Simulation summary

When monoclinic Mg₃S₂Se (space group Cc) is calculated with WC (remark: doubtful: it includes the strain energy of another functional's geometry), the ΔHf is -1.37 eV per atom.
We ran r2SCAN on Cs2InCrCl6 (space group Fm-3m) (remark: not the ground state) and found that its ΔHf is -1.78 eV per atom.
When trigonal HgZn₇S₇Se (space group P3m1) is calculated with PET-MAD-S 1.6 (machine-learned potential), the ΔHf is -0.89 eV per atom.
We ran r2SCAN+rVV10 on monoclinic C₅H₈F₄N₂O (space group C2/c) and found that its ΔHf is -0.27 eV per atom.
When Y2NiPtGa4Al8 (space group I4/mmm) is calculated with SevenNet-l3i5 (machine-learned potential), the ΔHf is -0.58 eV per atom.
We ran PBEsol on Ti2CdCl4 (space group C2/m) and found that its ΔHf is -1.28 eV per atom.
We ran HSE06 on orthorhombic InAl₃As₃Sb (space group Amm2) and found that its ΔHf is -0.47 eV per atom.
When Ga2B2N3Sb (space group R3m) is calculated with r2SCAN, the ΔHf is -0.07 eV per atom.